Simulation summary

compound, symmetry, system, functional, remark, result
B19 AuTi martensite, -, -, PET-OMat-S (machine-learned potential), -, ΔH_f -0.41 eV per atom
V4PS8, "F-43m, #216", -, GGA-PBEsol, -, cell parameter a 9.438 Å
Zr4In2N, I41/amd, "(101) surface, 8.7 Å film", GGA-PBEsol, -, theoretical electronic band gap 0.00 eV
Zn2Pt9Hf, "P4/mmm, #123", "point defect Au(Pt) (site 3 of 4), 1 out of 18", GGA-PBEsol, -, average DOS within approximately ±0.4 eV of the Fermi level 0.640 states/eV per atom
h-WO3, "P6_3/mcm, #193", "point defect S(O) (next to 1 W), 1 out of 18", SCAN+rVV10, doubtful: it includes the strain energy of another functional's geometry, substitution energy E_sub 3.30 eV
AuAg3Pt4W4, "I4mm, #107", -, PET-MAD-S 1.6 (machine-learned potential), -, ΔH_f -0.07 eV per atom
AuHf4C2S, "P-6m2, #187", "neutral point defect V(C), 32-atom cell, μ_i = μ_i(pure element)", HSE, doubtful: it includes the strain energy of another functional's geometry, defect formation enthalpy ΔH_f 2.96 eV
Cu2GeTe3, "Cm, #8", "point defect Pd(Cu), 1 out of 10", r²SCAN, -, cell parameter a 7.342 Å; unit-cell parameter b 12.69 Å; unit-cell parameter c 4.268 Å; mean dopant–neighbour distance over the 4 closest atoms 2.604 Å; change in average atomic volume 0.472 %
Sn3GeSe4, "Cmc2_1, #36", -, rev-vdW-DF2, doubtful, electron effective mass m* 0.21 m0
AlNbO4, I41md, "Hg substituting for Al, 1 in 6", r²SCAN+rVV10, doubtful: it includes the strain energy of another functional's geometry, substitution energy E_sub 9.61 eV
TiZr3As4, "P3m1, #156", "(11-20) facet, film thickness 9.3 Å", HSE, -, average DOS within approximately ±0.2 eV of the Fermi level 0.448 states/eV per atom
MnCrO4, "Cmcm, #63", "point defect Fe(Cr), 1 out of 6", HSEsol, not the ground state, total magnetic moment per cell 32 Bohr magnetons; maximum site-projected spin moment 4.183 Bohr magnetons
Sc3Se2S, Immm, "(001) surface, 22.8 Å film", DFT-LDA, -, average DOS within approximately ±0.2 eV of the Fermi level 0.526 states/eV per atom
Zn4AsP7, P1, -, HSE, -, m_h* (harmonic average over directions) 0.445 m0; median optical transition energy E_med 5.309 eV
Sc3Zn7Ga2, C2/m, -, HSE12s, -, average DOS within approximately ±0.4 eV of the Fermi level 0.496 states/eV per atom
Au4NiMg2, "I4/mmm, #139", "neutral point defect V(Ni), periodic cell with 28 atoms", r²SCAN, -, average DOS within approximately ±0.4 eV of the Fermi level 0.372 states/eV per atom
MnHf6As2, "P31m, #157", "neutral point defect Mn(Hf) (14-fold site), 27-atom cell, μ_i = μ_i(pure element)", GGA-PBEsol, -, defect formation enthalpy ΔH_f 0.89 eV
Sn3Ni2IrLa3, "P31m, #157", "neutral point defect Ir(La), periodic cell with 27 atoms", r²SCAN, -, average DOS within approximately ±0.4 eV of the Fermi level 0.519 states/eV per atom
Ir3Nb, "P6_3/mmc, #194", -, AM05, -, ΔH_f -0.60 eV per atom
Ca8Sr3Ba3, "P-1, #2", "neutral point defect V(Sr) (next to 4 Ba, 6 Ca and 2 Sr), 28-atom cell, μ_i = μ_i(pure element)", r²SCAN, -, defect formation enthalpy ΔH_f 0.85 eV
W4Ti3, "R-3m, #166", -, PET-OMAD-S (machine-learned potential), -, ΔH_f -0.02 eV per atom
CuRb2Cl2Br2, "Cmce, #64", -, r²SCAN, -, magnetic moment per atom 0.14 Bohr magnetons per atom
La6In2CO, Fm-3m, "Cl substituting for C, 1 in 4", r²SCAN, -, average DOS within approximately ±0.4 eV of the Fermi level 0.537 states/eV per atom
Ta5Si3N, P63/mcm, -, HISS, -, average DOS within approximately ±0.4 eV of the Fermi level 0.270 states/eV per atom